Crystal	Theory	Remark	Result
pseudomorphic Ti on W(100)	r2SCAN+rVV10	this method missed its lab check on wetting; the slab's magnetism may be an artefact	ΔE per atom for adding monolayer 1 from unstrained bulk metal (< 0 for wetting) -1.75 eV; incremental formation energy per atom of layer 2 vs. unstrained bulk metal 0.02 eV; incremental formation energy per atom of layer 3 vs. unstrained bulk metal 0.09 eV; surface energy change Δγ at 1 ML, with the film metal referenced to its bulk -2.80 J/m²; binding energy per atom of the first monolayer relative to free atoms (positive = bound) 6.62 eV; energy per atom to bury the first monolayer beneath the top substrate layer 1.63 eV
pseudomorphic Hf film on Ta(100)	DFT-PBEsol	the same calculation in r2SCAN+rVV10 missed its lab check on wetting	ΔE per atom for adding monolayer 1 from unstrained bulk metal (< 0 for wetting) -0.67 eV; incremental formation energy per atom of layer 2 vs. unstrained bulk metal 0.29 eV; incremental formation energy per atom of layer 3 vs. unstrained bulk metal 0.07 eV; surface energy change Δγ at 1 ML, with the film metal referenced to its bulk -1.00 J/m²; binding energy per atom of the first monolayer relative to free atoms (positive = bound) 7.73 eV; energy per atom to bury the first monolayer beneath the top substrate layer 1.17 eV
pseudomorphic Al film on Fe(100)	r2SCAN+rVV10	this method missed its lab check on wetting	ΔE per atom for adding monolayer 1 from unstrained bulk metal (< 0 for wetting) -0.93 eV; incremental formation energy per atom of layer 2 vs. unstrained bulk metal 0.04 eV; incremental formation energy per atom of layer 3 vs. unstrained bulk metal 0.08 eV; surface energy change Δγ at 1 ML, with the film metal referenced to its bulk -1.83 J/m²; binding energy per atom of the first monolayer relative to free atoms (positive = bound) 4.67 eV; energy per atom to bury the first monolayer beneath the top substrate layer 0.75 eV
pseudomorphic Pd on Pt(110)	RPBE	the same calculation in r2SCAN+rVV10 missed its lab check on wetting; this method wrongly makes the bulk metal magnetic	ΔE per atom for adding monolayer 1 from unstrained bulk metal (< 0 for wetting) -0.27 eV; incremental formation energy per atom of layer 2 vs. unstrained bulk metal 0.01 eV; incremental formation energy per atom of layer 3 vs. unstrained bulk metal 0.03 eV; surface energy change Δγ at 1 ML, with the film metal referenced to its bulk -0.39 J/m²